| crystal | system | functional | remark | result |
|---|---|---|---|---|
| Cl on O's site in amorphous Ga-Zn oxide (Ga:Zn = 1:1) | at an O site originally bonded to Ga at 1.86 Å, Ga at 1.87 Å, Zn at 1.93 Å | HSE06 | a learned potential made the glass; not checked against measurements; one site in one model | reaction energy of filling the O vacancy (negative if favourable) (from ½Cl2, charge 0 when empty and +1 when filled, Fermi level at the conduction band minimum) -1.28 eV; reaction energy of filling the O vacancy (negative if favourable) (from ½Cl2, charge +2 when empty and +1 when filled, Fermi level at the conduction band minimum) -2.58 eV |
| Cl_O in amorphous In-Ga-Zn-O (In:Ga:Zn = 1:4:1) | at an O site originally bonded to Ga at 1.85 Å, Ga at 1.90 Å, Ga at 2.13 Å, Zn at 2.20 Å | HSE06 | a learned potential made the glass; not checked against measurements; one site in one model | reaction energy of filling the O vacancy (negative if favourable) (from ½Cl2, charge 0 when empty and +1 when filled, Fermi level at the conduction band minimum) -0.81 eV; reaction energy of filling the O vacancy (negative if favourable) (from ½Cl2, charge +2 when empty and +1 when filled, Fermi level at the conduction band minimum) -0.99 eV |
| N-doped amorphous In-Ga-O (one N_O, In:Ga = 1:2) | at an O site originally bonded to Ga at 1.94 Å, Ga at 1.97 Å, In at 2.19 Å | r2SCAN | a learned potential made the glass; not checked against measurements, and a related check on crystals missed; one site in one model | reaction energy of filling the O vacancy (negative if favourable) (from ½N2, charge +2 when empty and -1 when filled, Fermi level at the conduction band minimum) 1.76 eV |
| Cl_O in amorphous In-Ga-Zn-O (In:Ga:Zn = 4:1:1) | at an O site originally bonded to Ga at 2.00 Å, Zn at 2.07 Å, In at 2.27 Å, In at 2.30 Å | r2SCAN | a learned potential made the glass; not checked against measurements; one site in one model | reaction energy of filling the O vacancy (negative if favourable) (from ½Cl2, charge +2 when empty and +1 when filled, Fermi level at the conduction band minimum) -1.13 eV |
| F on O's site in amorphous InGaZnO4 of low density (5.53 g/cm³) | at an O site originally bonded to Ga at 1.85 Å, Zn at 1.87 Å, Zn at 1.97 Å | HISS | a learned potential made the glass; not checked against measurements; one site in one model; may include the glass's own relaxation | reaction energy of filling the O vacancy (negative if favourable) (from ½F2, charge +2 when empty and +1 when filled, Fermi level at the conduction band minimum) -5.16 eV |